Calculated properties

The reaction S-S + H2O → S-OH + H-S of one molecule with one S-S bond in non-crystalline GeS2 (at one 2.06 Å bond picked as typical, with the attacked S bonded to 1 S and 1 Ge, and the leaving S to 1 S and 1 Ge at an angle of 102° to the bond, in the product) was studied in r2SCAN+rVV10 (remark: a learned potential made the glass), where its Bader charge of the attacked S equals 0.25 e, its Bader charge of the leaving S equals -0.31 e, its Bader charge of the molecule's O equals -1.17 e and its Bader charge of the transferred H equals 0.00 e.